Simulation summary

We ran RPBE//rev-vdW-DF2 on AlH(CH₃)F* dissociation to AlHF* + CH₃* on Al₃Ta(110)-Al and found that its energy barrier for the surface reaction from the adsorbed initial state is 0.94 eV and its saddle-point energy with respect to the gaseous reactant is -0.51 eV.
When the dissociation of adsorbed CH₂NCH into adsorbed CHNCH and H on Ir(111) is calculated with rev-vdW-DF2 (remark: this method missed its lab check), the energy barrier for the surface reaction from the adsorbed initial state is 0.83 eV.
When O-O bond scission in adsorbed O₂ to give 2 O* on Rh(111) precovered by 4.0 Cl nm⁻² (1.01 nm² cell) is calculated with optB88-vdW//rev-vdW-DF2 (remark: the same calculation in rev-vdW-DF2 missed its lab check on clean surfaces' barriers), the energy barrier for the surface reaction from the adsorbed initial state is 0.16 eV, the ETS − E(separately adsorbed products) is 2.38 eV and the ΔEa,app (covered − clean), with gas-phase reference states is 0.24 eV.
When dissociation of adsorbed Mo(CH₂CHCH₂) into Mo* and CH₂CHCH₂* on Mo(110) is calculated with optB88-vdW//rev-vdW-DF2 (remark: the same calculation in rev-vdW-DF2 missed its lab check), the energy barrier for the surface reaction from the adsorbed initial state is 0.51 eV.
We ran r2SCAN+rVV10//rev-vdW-DF2 on c-[C(CH₃)(O)CHCHCHCH]* → CH₃C(O)CHCHCHCH* on Ru(0001) (remark: the same calculation in rev-vdW-DF2 missed its lab check) and found that its energy barrier for the surface reaction from the adsorbed initial state is 0.60 eV.
When the reaction N(CH3)2* → CH3NCH2* + H* on Cu(111) is calculated with r2SCAN+rVV10//rev-vdW-DF2 (remark: the same calculation in rev-vdW-DF2 missed its lab check), the energy barrier for the surface reaction from the adsorbed initial state is 1.03 eV.
We ran RPBE//rev-vdW-DF2 on MoO(NH)* dissociation to Mo(NH)* and O* on the Mo/N termination of β-Mo₂N(001) (remark: the saddle has no imaginary mode on a rigid slab) and found that its energy barrier for the surface reaction from the adsorbed initial state is 2.33 eV.
When the reaction Cu(P(CH3)3)(acac)* → Cu(acac)* + P(CH3)3* on Al-terminated θ-CuAl2(001) (acac: acetylacetonate) is calculated with RPBE//rev-vdW-DF2 (remark: a bond is so stretched that an adsorbate may be little more than its pieces; the barrier may be far too high, as the path may not begin at the reactant's lowest pose), the energy barrier for the surface reaction from the adsorbed initial state is 0.79 eV.
We ran r2SCAN+rVV10//rev-vdW-DF2 on the reaction CN* → C* + N* on Si/Ti-terminated C54-TiSi2(131) (axes a < b < c) (remark: the same calculation in rev-vdW-DF2 missed its lab check) and found that its energy barrier for the surface reaction from the adsorbed initial state is 1.42 eV.
We ran r2SCAN+rVV10//rev-vdW-DF2 on SiH₃Cl* → SiH₂Cl* + H* on the Si-terminated tetragonal MoSi₂(112) surface (remark: the same calculation in rev-vdW-DF2 missed its lab check) and found that its energy barrier for the surface reaction from the adsorbed initial state is 0.36 eV and its saddle-point energy with respect to the gaseous reactant is 0.01 eV.